crystal  symmetry  functional  minimum optical phonon frequency ω<sub>min</sub> at the Γ point (imaginary modes negative) [cm-1]
RuCuAl  I4mm  PBEsol  189.2